DFT results

CoPdSi2 in P2_1/m / PET-OMat-S (machine-learned potential) / formation enthalpy: -0.5 eV per atom